According to hybrid DFT (HSE06), the (100) surface of Sr2PbGe2 [Cmmm] (6.0 Å film) (remark: doubtful: it includes the strain energy of another functional's geometry) has a surface energy γ of 0.77 J m⁻².

According to DFT (r2SCAN), TaIrSi(110) surface [No. 62] (9.7 Å thick) has a surface energy γ of 2.91 J m⁻².

According to DFT (r2SCAN), the (110) surface of SrGa2Al [Pnma] (9.1 Å film) has a surface energy γ of 0.94 J m⁻².

At the MACE-MPA-0 (machine-learned potential) level, LiZnPO₄(100) surface [No. 82] (11.8 Å thick) shows a surface energy γ of 0.63 J m⁻².